First-principles data

compound  case  theory  remark  infrared intensity (per cell, field normal to the surface) [km/mol]
α-cristobalite SiO2(101) with a single-silanol density of 4.9 nm⁻²  band of the antisymmetric C-H stretch of CH3 bonded to O (6 modes per cell) at the reacting site before the step O-Hf(OMe)3* + H2O → O-Hf(OH)(OMe)2* + MeOH (earlier: Hf(OMe)4 monomer binds at O-H and loses OMe as MeOH), in-plane cell area of 1.6 nm²  r2SCAN+rVV10  not checked against measurements  41